Simulation summary

We ran r2SCAN+rVV10 on a substitutional strontium impurity at the calcium site (SrCa) (8-fold site) in Ca3 Ir2 Si4 [C2/m] (sublattice concentration 1/9) and found that its substitution energy is 0.01 eV. When a substitutional antimony impurity at the tin site (SbSn) in Pb5 Se7 Sn2 [P$\bar{1}$] (sublattice concentration 1/4) is calculated with PBEsol, the substitution energy is 0.90 eV. When a substitutional tin impurity at the bismuth site (SnBi) in Bi1 In1 Mg2 [P4/mmm] (sublattice concentration 1/8) is calculated with WC (remark: doubtful: it includes the strain energy of another functional's geometry), the substitution energy is -0.01 eV. When a substitutional iridium impurity at the titanium site (IrTi) in ilmenite-type ZnTiO$_3$ (sublattice concentration 1/8) is calculated with r2SCAN, the substitution energy is 8.39 eV. When a substitutional copper impurity at the nickel site (CuNi) in Al1 Hf1 Ni1 Pd1 [P6$_3$mc] (sublattice concentration 1/8) is calculated with r2SCAN, the substitution energy is 0.43 eV. We ran r2SCAN+SOC on Cs substituting for Ba in BaPtBi [P-6m2] (1 in 8) (remark: doubtful: it includes the strain energy of another functional's geometry) and found that its substitution energy is 2.14 eV. We ran rev-vdW-DF2 on Al substituting for Zn in Zr3Pt2PdZn3 [P31m] (1 in 9) (remark: doubtful: it includes the strain energy of another functional's geometry) and found that its substitution energy is -0.67 eV. We ran r2SCAN on a substitutional arsenic impurity at the lead site (AsPb) in Pb2 Pt1 [I4/mcm] (sublattice concentration 1/16) and found that its substitution energy is 0.44 eV. When a substitutional lead impurity at the aluminum site (PbAl) in Al1 Fe2 Ta1 [P4/mmm] (sublattice concentration 1/8) is calculated with r2SCAN+SOC (remark: doubtful: it includes the strain energy of another functional's geometry), the substitution energy is 3.63 eV. When a substitutional gallium impurity at the indium site (GaIn) (11-fold site) in In4 Ni2 Sc3 [P$\bar{6}$] (sublattice concentration 1/12) is calculated with r2SCAN+rVV10+SOC (remark: doubtful: it includes the strain energy of another functional's geometry), the substitution energy is -0.31 eV. When a substitutional zinc impurity at the cadmium site (ZnCd) in Cd1 F7 Tl1 Zr1 [Cmcm] (sublattice concentration 1/4) is calculated with HSE06, the substitution energy is -0.15 eV. We ran BEEF-vdW on a substitutional antimony impurity at the silicon site (SbSi) in Ir1 Pt1 Si4 [Fddd] (sublattice concentration 1/16) (remark: doubtful: it includes the strain energy of another functional's geometry) and found that its substitution energy is 1.24 eV. We ran r2SCAN on a substitutional calcium impurity at the platinum site (CaPt) in L12 PtCu$_3$ (sublattice concentration 1/8) (remark: doubtful: it includes the strain energy of another functional's geometry) and found that its substitution energy is 1.46 eV. We ran AM05 on a substitutional zirconium impurity at the tungsten site (ZrW) (15-fold site) in Si3 W5 [C2/c] (sublattice concentration 1/20) (remark: doubtful: it includes the strain energy of another functional's geometry) and found that its substitution energy is -1.09 eV. We ran PET-MAD-S 1.6 (machine-learned potential) on Cd substituting for Sn in Cu2ZnSnS4 [I-4] (1 in 4) and found that its substitution energy is 0.25 eV. We ran PBEsol on Zn substituting for Sn in WNi9Sn2 [P4/mmm] (1 in 8) and found that its substitution energy is -0.22 eV. We ran MACE-MPA-0 (machine-learned potential) on a substitutional cadmium impurity at the aluminum site (CdAl) in Ag1 Al2 Au1 O4 [P$\bar{6}$m2] (sublattice concentration 1/8) and found that its substitution energy is 6.50 eV. We ran rev-vdW-DF2 on a substitutional scandium impurity at the molybdenum site (ScMo) in C4 Mo1 Si2 Ta1 [P3m1] (sublattice concentration 1/4) (remark: doubtful: it includes the strain energy of another functional's geometry) and found that its substitution energy is -1.22 eV. We ran LDA on a substitutional aluminum impurity at the gallium site (AlGa) (6-fold site) in Cu2 Ga9 Y3 [C2/m] (sublattice concentration 1/18) (remark: doubtful: it includes the strain energy of another functional's geometry) and found that its substitution energy is -0.05 eV. We ran PBEsol on a substitutional cobalt impurity at the nickel site (CoNi) in δ-Al$_3$Ni$_2$ (sublattice concentration 1/18) and found that its substitution energy is 0.29 eV. When a substitutional titanium impurity at the indium site (TiIn) in As3 Ga2 In2 P1 [Amm2] (sublattice concentration 1/8) is calculated with r2SCAN, the substitution energy is -0.03 eV. When a substitutional lithium impurity at the silver site (LiAg) (site 3 of 3) in Ag5 Au1 In2 [Pbam] (sublattice concentration 1/20) is calculated with HSE06 (remark: doubtful: it includes the strain energy of another functional's geometry), the substitution energy is -0.68 eV. When Zn substituting for Pt in La2Pt2Pd4B [I4/mmm] (1 in 8) is calculated with r2SCAN, the substitution energy is 1.96 eV. We ran PET-OMat-S (machine-learned potential) on a substitutional indium impurity at the magnesium site (InMg) in Ca1 Mg2 Pd9 [P4/mmm] (sublattice concentration 1/4) and found that its substitution energy is 0.17 eV. We ran PBEsol on a substitutional barium impurity at the rubidium site (BaRb) (10-fold site) in Co1 O2 Rb5 Te1 [P4/mmm] (sublattice concentration 1/20) and found that its substitution energy is -0.24 eV. We ran rev-vdW-DF2 on a substitutional yttrium impurity at the lanthanum site (YLa) (site 1 of 2) in La2 O9 W2 [P$\bar{1}$] (sublattice concentration 1/4) (remark: doubtful: it includes the strain energy of another functional's geometry) and found that its substitution energy is 0.58 eV. When a substitutional cadmium impurity at the antimony site (CdSb) in Ge2 Nb5 Sb1 [Fmmm] (sublattice concentration 1/4) is calculated with HSE06, the substitution energy is 1.39 eV. We ran LDA on a substitutional silicon impurity at the antimony site (SiSb) in ordered Ga$_{0.5}$Al$_{0.5}$Sb [C222] (sublattice concentration 1/16) (remark: doubtful: it includes the strain energy of another functional's geometry) and found that its substitution energy is 0.51 eV. We ran MACE-MPA-0 (machine-learned potential) on Al substituting for Ge in LaAg2SnGe [I4mm] (1 in 5) and found that its substitution energy is 0.07 eV. We ran PBEsol on a substitutional lanthanum impurity at the strontium site (LaSr) in O2 Sr1 [Cmcm] (sublattice concentration 1/12) and found that its substitution energy is -1.64 eV. We ran r2SCAN on Se substituting for Cl in a sheet of RuTlOCl4 (1 in 16) and found that its substitution energy is 1.23 eV. When a substitutional arsenic impurity at the cadmium site (AsCd) in wurtz-stannite Ag$_2$CdSiS$_4$ (sublattice concentration 1/4) is calculated with LDA (remark: doubtful: it includes the strain energy of another functional's geometry), the substitution energy is 2.41 eV.